Calculated properties

| Formula | Space group | Case | Functional | Formation energy [eV atom⁻¹] | measured |
|---|---|---|---|---|---|
| thenardite (Na2SO4) | - | - | r²SCAN+rVV10 | -2.01 | formation enthalpy = -1387.1 kJ/mol (298.15 K) |
| Na2CoRhO4 | P-3m1 | - | r²SCAN+U | -1.43 | - |
| LaAsTe4 | P4mm | no spin | r²SCAN+D4 | -0.73 | - |
| KNa2CuO2 | C2/m | - | r²SCAN+rVV10 | -1.25 | - |
| La2C2Cl | C2/c | - | r²SCAN+rVV10 | -1.19 | - |
| ZrSiTe | P4/nmm | - | DFT (PBEsol) | -0.88 | - |
| TlIBr | I-4m2 | - | r²SCAN+rVV10 | -0.49 | - |
| Mg3Cd2 | P4/mbm | - | r2SCAN meta-GGA | -0.03 | - |
| RbWN2 | Fd-3m | - | DFT (PBEsol) | -0.47 | - |
| monoclinic Ga2S3 | Cc | - | r²SCAN+rVV10 | -0.82 | formation enthalpy = -1.065 eV/atom (298 K) |
| LiAcSbH | P3m1 | - | r2SCAN meta-GGA | -1.07 | - |
| MgHg3 | Imm2 | - | r2SCAN meta-GGA | -0.08 | - |
| URuGe | Pnma | spin polarization neglected | r2SCAN meta-GGA | -0.42 | - |
| Li3CaCu2 | Cmmm | - | r2SCAN meta-GGA | 0.04 | - |
| BaTh2Se6 | Immm | - | r²SCAN+rVV10 | -1.89 | - |
| K2AsP2 | Fmmm | - | r²SCAN+rVV10 | -0.54 | - |